vitreous WO₃, reaction W-O + H2 → W-H + H-O of one molecule with one W-O bond, at one 1.69 Å bond picked as typical, with the attacked W bonded to 5 O, and the leaving O to 1 W, before the molecule comes | r²SCAN+rVV10 (remark: a learned potential made the glass; its cells are open ones, with large voids) | partial charge of the attacked tungsten from Bader analysis 2.98 e | Bader effective charge of the departing O atom -0.78 e